Calculated properties

La6CoPdPt2 (R3); DFT (r2SCAN); heat of formation -0.63 eV/atom
MgCoGaO4 (P4122); r2SCAN+U; heat of formation -2.13 eV/atom
Ca$_{3}$Al$_{2}$N$_{4}$ (P2$_{1}$2$_{1}$2$_{1}$); DFT (r2SCAN); heat of formation -1.34 eV/atom
AgPt$_{2}$F$_{11}$ (I4/mcm); DFT (r2SCAN); heat of formation -1.35 eV/atom
Sc5Pd4Au (P4/mmm); DFT (r2SCAN); heat of formation -0.90 eV/atom
Li$_{6}$Sr$_{3}$Nb$_{2}$O$_{11}$ (Pmma); DFT (r2SCAN); heat of formation -2.75 eV/atom
Sc$_{4}$HfRh$_{5}$ (P4/mmm); DFT (r2SCAN); heat of formation -1.04 eV/atom
Sc4PtZn3 (P4/mmm); DFT (r2SCAN); heat of formation -0.65 eV/atom
SrMgAuGe$_{2}$ (I$\bar{4}$m2); DFT (r2SCAN); heat of formation -0.59 eV/atom
MnTa$_{3}$S$_{6}$ (P6$_{3}$22); DFT (r2SCAN); heat of formation -1.28 eV/atom
Cu$_{3}$AlSe$_{4}$ (I$\bar{4}$2m); DFT (r2SCAN); heat of formation -0.48 eV/atom
KNa$_{2}$NpO$_{4}$ (Fmmm); DFT (r2SCAN); heat of formation -2.50 eV/atom